TiNi9Sn2 [P4/mmm] was studied in DFT-r2SCAN, where its elastic constant (C11) equals 275 GPa, its elastic constant (C12) equals 157 GPa, its elastic constant (C13) equals 155 GPa, its elastic constant (C33) equals 273 GPa, its elastic constant (C44) equals 118 GPa and its elastic constant (C66) equals 118 GPa.

Sc$_4$Ag$_3$In [No. 166] was studied in DFT-r2SCAN, where its elastic constant (C11) equals 141 GPa, its elastic constant (C12) equals 65.5 GPa, its elastic constant (C13) equals 49.0 GPa, its elastic constant (C33) equals 154 GPa, its elastic constant (C44) equals 30.1 GPa and its elastic constant (C14) equals -17.6 GPa.

Within DFT-r2SCAN, ScP$_3$O$_9$ [No. 9] is found to have an elastic constant (C46) of 4.4 GPa.

Within r2SCAN+rVV10, TlBiO$_2$ [No. 15] is found to have an elastic constant (C46) of -0.7 GPa.

Within r2SCAN+U, Ca$_2$VO$_3$ [No. 71] is found to have an elastic constant (C11) of 254 GPa, an elastic constant (C12) of 57.2 GPa, an elastic constant (C13) of 95.2 GPa, an elastic constant (C22) of 284 GPa, an elastic constant (C23) of 58.6 GPa and an elastic constant (C33) of 245 GPa.

Within r2SCAN+U, BaSr$_2$CoF$_8$ [No. 10] is found to have an elastic constant (C46) of 3.7 GPa.

C28H22Cl4N2Pt [P-1] was studied in r2SCAN+rVV10, where its elastic constant (C44) equals 3.9 GPa, its elastic constant (C55) equals 6.0 GPa, its elastic constant (C66) equals 5.2 GPa, its elastic constant (C14) equals -0.7 GPa, its elastic constant (C15) equals -1.1 GPa and its elastic constant (C16) equals -1.5 GPa.

HfZrCoAs [No. 11] was studied in DFT-r2SCAN, where its elastic constant (C46) equals 6.5 GPa.

Within DFT-r2SCAN, Sr$_3$Ca$_2$Si$_2$N$_6$ [No. 15] is found to have an elastic constant (C44) of 54.0 GPa, an elastic constant (C55) of 53.4 GPa, an elastic constant (C66) of 52.5 GPa, an elastic constant (C15) of -2.0 GPa, an elastic constant (C25) of -7.9 GPa and an elastic constant (C35) of -10.5 GPa.

AgSn$_3$Se$_6$ [No. 146] was studied in r2SCAN+rVV10, where its elastic constant (C11) equals 95.6 GPa, its elastic constant (C12) equals 48.6 GPa, its elastic constant (C13) equals 29.9 GPa, its elastic constant (C33) equals 59.0 GPa, its elastic constant (C44) equals 12.7 GPa and its elastic constant (C14) equals -0.8 GPa.

Rb$_2$Sn$_2$O$_3$ [No. 166] was studied in DFT-r2SCAN, where its elastic constant (C11) equals 90.4 GPa, its elastic constant (C12) equals 23.8 GPa, its elastic constant (C13) equals 5.1 GPa, its elastic constant (C33) equals 42.4 GPa, its elastic constant (C44) equals 13.9 GPa and its elastic constant (C14) equals 0.7 GPa.

RbCON$_4$H [No. 2] was studied in DFT-r2SCAN, where its elastic constant (C24) equals -5.7 GPa, its elastic constant (C25) equals -1.0 GPa, its elastic constant (C26) equals 2.6 GPa, its elastic constant (C34) equals 0.5 GPa, its elastic constant (C35) equals -1.3 GPa and its elastic constant (C36) equals -0.3 GPa.

Within DFT-r2SCAN, CuRhSiS$_4$ [No. 74] is found to have an elastic constant (C44) of 79.8 GPa, an elastic constant (C55) of 80.2 GPa and an elastic constant (C66) of 50.2 GPa.

BaFe$_2$OS$_2$ [No. 59] was studied in DFT-r2SCAN, where its elastic constant (C11) equals 102 GPa, its elastic constant (C12) equals 36.0 GPa, its elastic constant (C13) equals 29.0 GPa, its elastic constant (C22) equals 89.0 GPa, its elastic constant (C23) equals 44.7 GPa and its elastic constant (C33) equals 83.2 GPa.

BaRhAs [No. 198] was studied in r2SCAN+rVV10, where its elastic constant (C11) equals 104 GPa, its elastic constant (C12) equals 68.8 GPa and its elastic constant (C44) equals 31.0 GPa.

Within DFT-r2SCAN, TmNiGe [No. 62] is found to have an elastic constant (C11) of 196 GPa, an elastic constant (C12) of 57.6 GPa, an elastic constant (C13) of 72.7 GPa, an elastic constant (C22) of 231 GPa, an elastic constant (C23) of 107 GPa and an elastic constant (C33) of 201 GPa.

LaBiAl2O6 [Imm2] was studied in DFT-r2SCAN, where its elastic constant (C11) equals 353 GPa, its elastic constant (C12) equals 114 GPa, its elastic constant (C13) equals 43.8 GPa, its elastic constant (C22) equals 307 GPa, its elastic constant (C23) equals 116 GPa and its elastic constant (C33) equals 297 GPa.

Within DFT-r2SCAN, LaZrN2 [R-3m] is found to have an elastic constant (C11) of 324 GPa, an elastic constant (C12) of 88.1 GPa, an elastic constant (C13) of 131 GPa, an elastic constant (C33) of 362 GPa, an elastic constant (C44) of 127 GPa and an elastic constant (C14) of 9.8 GPa.

Within DFT-r2SCAN, In$_2$GeS$_4$ [No. 12] is found to have an elastic constant (C11) of 82.7 GPa, an elastic constant (C12) of 39.0 GPa, an elastic constant (C13) of 37.7 GPa, an elastic constant (C22) of 109 GPa, an elastic constant (C23) of 32.8 GPa and an elastic constant (C33) of 124 GPa.

Ga$_5$As$_3$S$_3$ [No. 25] was studied in DFT-r2SCAN, where its elastic constant (C11) equals 123 GPa, its elastic constant (C12) equals 11.0 GPa, its elastic constant (C13) equals 32.7 GPa, its elastic constant (C22) equals 114 GPa, its elastic constant (C23) equals 31.3 GPa and its elastic constant (C33) equals 77.3 GPa.

Within DFT-r2SCAN, Pd$_4$AgAu$_4$ [No. 139] is found to have an elastic constant (C11) of 236 GPa, an elastic constant (C12) of 109 GPa, an elastic constant (C13) of 145 GPa, an elastic constant (C33) of 191 GPa, an elastic constant (C44) of 59.3 GPa and an elastic constant (C66) of 19.2 GPa.

Within DFT-r2SCAN, Mn$_2$CoNi$_9$ [No. 123] is found to have an elastic constant (C11) of 258 GPa, an elastic constant (C12) of 144 GPa, an elastic constant (C13) of 159 GPa, an elastic constant (C33) of 276 GPa, an elastic constant (C44) of 144 GPa and an elastic constant (C66) of 138 GPa.

Sr2YSbO6 [P21/c] was studied in DFT-r2SCAN, where its elastic constant (C11) equals 239 GPa, its elastic constant (C12) equals 113 GPa, its elastic constant (C13) equals 89.3 GPa, its elastic constant (C22) equals 238 GPa, its elastic constant (C23) equals 79.3 GPa and its elastic constant (C33) equals 266 GPa.

Al$_2$CS [No. 122] was studied in DFT-r2SCAN, where its elastic constant (C11) equals 186 GPa, its elastic constant (C12) equals 85.0 GPa, its elastic constant (C13) equals 91.0 GPa, its elastic constant (C33) equals 182 GPa, its elastic constant (C44) equals 104 GPa and its elastic constant (C66) equals 93.6 GPa.

Within r2SCAN+rVV10, Y$_6$Sb$_3$AsS$_2$ [No. 12] is found to have an elastic constant (C11) of 136 GPa, an elastic constant (C12) of 38.4 GPa, an elastic constant (C13) of 55.2 GPa, an elastic constant (C22) of 136 GPa, an elastic constant (C23) of 55.3 GPa and an elastic constant (C33) of 125 GPa.

Within DFT-r2SCAN, Ti$_3$SiO [No. 63] is found to have an elastic constant (C11) of 229 GPa, an elastic constant (C12) of 154 GPa, an elastic constant (C13) of 130 GPa, an elastic constant (C22) of 252 GPa, an elastic constant (C23) of 113 GPa and an elastic constant (C33) of 384 GPa.

Within DFT-r2SCAN, Sr$_4$Ir$_2$In$_3$ [No. 12] is found to have an elastic constant (C46) of -8.6 GPa.

PrPd₂Ge [Pnma, No. 62] was studied in DFT-r2SCAN, where its elastic constant (C44) equals 25.6 GPa, its elastic constant (C55) equals 48.3 GPa and its elastic constant (C66) equals 37.2 GPa.

BaNiCuAs$_2$ [No. 119] was studied in DFT-r2SCAN, where its elastic constant (C11) equals 134 GPa, its elastic constant (C12) equals 19.9 GPa, its elastic constant (C13) equals 52.3 GPa, its elastic constant (C33) equals 75.3 GPa, its elastic constant (C44) equals 38.3 GPa and its elastic constant (C66) equals 24.2 GPa.

BaSrNiF6 [P-31c] was studied in r2SCAN+U, where its elastic constant (C11) equals 89.9 GPa, its elastic constant (C12) equals 55.4 GPa, its elastic constant (C13) equals 47.8 GPa, its elastic constant (C33) equals 52.4 GPa, its elastic constant (C44) equals 31.3 GPa and its elastic constant (C15) equals 7.5 GPa.

Sr$_3$Ir$_2$H$_{12}$ [No. 164] was studied in DFT-r2SCAN, where its elastic constant (C11) equals 80.8 GPa, its elastic constant (C12) equals 34.7 GPa, its elastic constant (C13) equals 22.5 GPa, its elastic constant (C33) equals 76.5 GPa, its elastic constant (C44) equals 15.3 GPa and its elastic constant (C14) equals -8.3 GPa.

Within r2SCAN+rVV10, Rb$_3$OBr [No. 221] is found to have an elastic constant (C11) of 48.4 GPa, an elastic constant (C12) of 7.4 GPa and an elastic constant (C44) of 8.5 GPa.